1. Si2C (disilicon carbide) (Imm2), (100) face, 9.7 Å film: non-SCC DFTB (tight binding) γ_surf 1.61 J m-2